Computed values

rutile TiO₂/SnO₂ (100) superlattice, 3/3 cation-layer stacking, stress-free / HSE06 on r2SCAN+rVV10 geometries (remark: not checked against measurements) / E_form from 0.5 rutile-type TiO₂ + 0.5 rutile-type SnO₂ 67.0 meV per formula unit